Calculated properties

| compound | symmetry | functional | result |
|---|---|---|---|
| monoclinic Nd2Tb4O8(O2) | C2/m, monoclinic | DFT (r2SCAN) | density 8.03 g/cm³; energy above competing phases 55 meV/atom |
| monoclinic Bi2RuO5 | C2/c, monoclinic | r2SCAN+rVV10 | density 9.78 g/cm³; energy above competing phases 82 meV/atom; cohesive energy 4.48 eV/atom |